Simulation summary

With RPBE + Boltzmann transport with electron-phonon scattering, we obtain for AuCu3-type LaPd₃ (remark: the same calculation in r2SCAN missed its lab check on Hall coefficients for a constant mean free path) a low-field Hall coefficient R_0 at T = 295 K of 1.91 ×10⁻¹⁰ m³/C and a Hall mobility limited by electron-phonon scattering at T = 295 K of 23 cm²/Vs.